DFT results

BOC(CH3)(CHC(CH3)(O))* → acac* + B* on the Ru(10-15) surface (acac: acetylacetonate) was studied in rev-vdW-DF2, where its B-O distance in the transition state (breaking bond) equals 1.94 Å, its magnitude of the transition state's imaginary frequency (rigid slab) equals 215 cm-1, its net Bader charge on the adsorbate in the transition state equals -0.70 e and its zero-point correction to the forward barrier equals -0.05 eV.

the reaction BOC(CH3)(CHC(CH3)(O))* → acac* + B* on Rh(211) (acac: acetylacetonate) was studied in rev-vdW-DF2, where its B-O distance in the transition state (breaking bond) equals 2.04 Å, its magnitude of the transition state's imaginary frequency (rigid slab) equals 206 cm-1, its net Bader charge on the adsorbate in the transition state equals -0.24 e and its zero-point correction to the forward barrier equals -0.03 eV.